First-principles data

Within MS2, lanthanum oxysulfate in C2/c is found to have a computed direct band gap of 5.45 eV. As measured, it has a band gap of 5.3 eV (monoclinic).